DFT results

Crystal  Space group  Theory  Density of states within about 0.2 eV of the Fermi energy [states/eV per atom]
TaHfS2Se2  P3m1  PBE+D3(BJ)  0.444